a-InGaZnO (In:Ga:Zn = 1:2:1), O atom (bonded to 1 In, 1 Ga and 2 Zn; 3.37 Å from the defect) at an O vacancy (charge 0; the missing O was bonded to 2 Ga and 1 Zn; nearest metals Ga at 1.5 Å, Ga at 1.6 Å, Zn at 2.1 Å, Zn at 3.4 Å and Ga at 3.5 Å) / r2SCAN meta-GGA (remark: such values missed their lab check; a learned potential made the glass; the sign means little, as η is near 1) / quadrupole coupling C_Q of ¹⁷O -2.01 MHz / field-gradient asymmetry η 0.95